Q: What does rev-vdW-DF2 give for cyclo[C(CHCH3)CHCHCHCHCH] adsorbed on Mo(321)?
A: The net Bader charge on the adsorbate is -1.14 e, the work function change on adsorption (one adsorbate per 1.11 nm²) is -0.57 eV and the highest harmonic wavenumber of the adsorbate is 3077 cm-1.

Q: What does r²SCAN+rVV10 give for imidazole adsorbed on α-cristobalite SiO2(101) with 2.4 OSiMe3 and 2.4 OH per nm² (coverage 0.61 per nm², intact) (remark: one of several forms of this termination)?
A: The net Bader charge on the adsorbate is 0.06 e and the vacuum level shift on adsorption is -0.30 eV.

Q: What does rev-vdW-DF2 give for Ir(acac)3 adsorbed on B-precovered Ir(111) (23.6 B/nm²) (1.61 nm² cell, acac: acetylacetonate) (remark: the search may have missed a lower arrangement of the layer)?
A: The net Bader charge on the adsorbate is 0.11 e, the work function change on adsorption is -1.52 eV and the highest harmonic wavenumber of the adsorbate is 3111 cm-1.

Q: What does rev-vdW-DF2 give for Ru(cyclo[C(CH2CH2)CHCHCHCH])(dmpd) adsorbed on Ru(10-11) (dmpd: 2,4-dimethylpentadienyl)?
A: The net Bader charge on the adsorbate is -0.87 e, the work function change on adsorption (one adsorbate per 1.59 nm²) is -1.13 eV and the highest harmonic wavenumber of the adsorbate is 3102 cm-1.

Q: What does r²SCAN+rVV10 give for (3-aminopropyl)triethoxysilane adsorbed on Si(100)-(2×1), with one OH and one H on each dimer, and every OH on the same side of the row (coverage 0.42 per nm², intact)?
A: The net Bader charge on the adsorbate is 0.11 e and the vacuum level shift on adsorption is -0.48 eV.

Task: estimate the r²SCAN+rVV10 result for MeOH adsorbed on amorphous Si2N2O with 1.7 NH2, 3.4 OH and 3.4 NH per nm² (coverage 0.85 per nm², intact) (remark: one small patch, and a learned potential made the glass; the surface is metastable, as it has a lower form).
Answer: net Bader charge on the adsorbate 0.01 e and vacuum level shift on adsorption -0.29 eV

Task: estimate the rev-vdW-DF2 result for SiHBr adsorbed on Si-terminated ZrSi2(021) (axes c < a < b).
Answer: net Bader charge on the adsorbate -0.13 e, work function change on adsorption (one adsorbate per 0.92 nm²) 0.04 eV and highest harmonic wavenumber of the adsorbate 2092 cm-1

Q: What does rev-vdW-DF2 give for H₂* on CH₂CHCH₂-precovered Rh(111), 2.0 CH₂CHCH₂ nm⁻² (1.01 nm² cell) (remark: it may split as it lands)?
A: The net Bader charge on the adsorbate is -0.01 e, the work function change on adsorption is -0.09 eV and the highest harmonic wavenumber of the adsorbate is 2125 cm-1.

Q: What does r²SCAN+rVV10 give for AlCl₃* on rutile TiO₂(110) chlorinated with 2.6 on-top and 2.6 bridging Cl per nm² (coverage 0.87 per nm², intact)?
A: The net Bader charge on the adsorbate is 0.14 e and the vacuum level shift on adsorption is 0.70 eV.

Task: estimate the rev-vdW-DF2 result for adsorbed CF₃ on W(110) (remark: some starts fell apart, so it may be short-lived).
Answer: net Bader charge on the adsorbate -0.71 e, work function change on adsorption (one adsorbate per 1.14 nm²) 0.09 eV and highest harmonic wavenumber of the adsorbate 1091 cm-1

Q: What does r²SCAN+rVV10 give for EtSH adsorbed on hydroxylated monoclinic HfO2(-111), with 2.3 terminal OH, 2.3 bridging OH and 2.3 H2O per nm² (coverage 0.76 per nm², intact)?
A: The net Bader charge on the adsorbate is 0.06 e and the vacuum level shift on adsorption is -0.36 eV.

Task: estimate the rev-vdW-DF2 result for adsorbed Co(CH₂CHCH₂)(CO)₂ on Co/Si-terminated CoSi(100).
Answer: net Bader charge on the adsorbate -0.64 e, work function change on adsorption (one adsorbate per 1.17 nm²) 0.27 eV and highest harmonic wavenumber of the adsorbate 3083 cm-1

Task: estimate the rev-vdW-DF2 result for CH2CNCH2 adsorbed on Al/Rh-terminated RhAl(110).
Answer: net Bader charge on the adsorbate -1.22 e, work function change on adsorption (one adsorbate per 1.01 nm²) -0.59 eV and highest harmonic wavenumber of the adsorbate 3113 cm-1

Q: What does r²SCAN+rVV10 give for EtCOOH adsorbed on bare θ-TaN(0001), ending in Ta (coverage 1.12 per nm², intact) (remark: the surface is metastable, as it has a lower form; at best metastable, as a reacted form is lower in r2SCAN+rVV10)?
A: The net Bader charge on the adsorbate is -1.20 e and the work function change on adsorption is -1.24 eV.

Task: estimate the rev-vdW-DF2 result for TiBr4 adsorbed on Si-terminated C54-TiSi2(111) precovered with 8.8 Br per nm² (1.36 nm² cell) (remark: the surface itself rearranges; it may split as it lands; the layer has a lower arrangement that the search missed; the search may have missed a lower arrangement of the layer; may include a further rebuilding of the surface; the layer is metastable).
Answer: net Bader charge on the adsorbate -0.01 e, work function change on adsorption -0.02 eV and highest harmonic wavenumber of the adsorbate 386 cm-1

Task: estimate the r²SCAN+rVV10 result for aniline adsorbed on a free sheet of graphene (coverage 0.77 per nm², intact).
Answer: net Bader charge on the adsorbate 0.02 e and work function change on adsorption 0.26 eV

Q: What does rev-vdW-DF2 give for CH3CO adsorbed on Si-terminated CoSi2(111)?
A: The net Bader charge on the adsorbate is -0.72 e, the work function change on adsorption (one adsorbate per 1.12 nm²) is -0.41 eV and the highest harmonic wavenumber of the adsorbate is 3037 cm-1.

Q: What does rev-vdW-DF2 give for CHNH2 adsorbed on N/Ti-terminated TiN(100)?
A: The net Bader charge on the adsorbate is -0.12 e, the work function change on adsorption (one adsorbate per 1.07 nm²) is -0.33 eV and the highest harmonic wavenumber of the adsorbate is 3422 cm-1.

Task: estimate the r²SCAN+rVV10 result for H2O adsorbed on hydroxylated wurtzite ZnO(10-10), with 3.0 terminal OH, 3.0 bridging OH and 3.0 H2O per nm² (coverage 0.75 per nm², intact).
Answer: net Bader charge on the adsorbate 0.00 e and vacuum level shift on adsorption 0.12 eV

Task: estimate the r²SCAN+rVV10 result for pyridine adsorbed on GaN(0001), with NH2 on three in four of the top Ga atoms and NH3 on the rest (coverage 0.95 per nm², intact) (remark: the slab has an unscreened polarization field).
Answer: net Bader charge on the adsorbate 0.00 e and vacuum level shift on adsorption -0.12 eV

Task: estimate the rev-vdW-DF2 result for RuH₂(PF₃)₃ adsorption on Ru/Si-terminated CsCl-type RuSi(110).
Answer: net Bader charge on the adsorbate -0.37 e, work function change on adsorption (one adsorbate per 1.7 nm²) 0.06 eV and highest harmonic wavenumber of the adsorbate 1338 cm-1

Q: What does r²SCAN+rVV10 give for H₂O on the α-Al₂O₃(0001) facet, hydroxylated with 5.1 terminal and 5.1 bridging OH per nm² (coverage 0.73 per nm², intact)?
A: The net Bader charge on the adsorbate is 0.02 e and the vacuum level shift on adsorption is -0.17 eV.

Task: estimate the rev-vdW-DF2 result for cyclo[CH₂CH₂CH₂CH₂CH](ads) on TiSi(210) (Si-terminated, axis convention b < c < a).
Answer: net Bader charge on the adsorbate -0.64 e, work function change on adsorption (one adsorbate per 0.97 nm²) -0.63 eV and highest harmonic wavenumber of the adsorbate 3004 cm-1

Q: What does r²SCAN+rVV10 give for atomic Cl adsorbed on amorphous Si3N4 with 4.3 F and 4.3 NH per nm² (coverage 0.86 per nm²) (remark: one small patch, and a learned potential made the glass; the surface is metastable, as it has a lower form; a bond of the surface opens)?
A: The net Bader charge on the adsorbate is -0.78 e, the vacuum level shift on adsorption is 0.28 eV and the magnitude of the adsorbate's Hirshfeld spin moment is 0.00 μB.